Computed values

crystal, space group, method, result
BeSiO3, "Cc, #9", HSE06 hybrid DFT, calculated energy gap 7.5 eV
BiHgBaF, "P4/nmm, #129", r2SCAN meta-GGA, net spin moment 0.0 Bohr magnetons per atom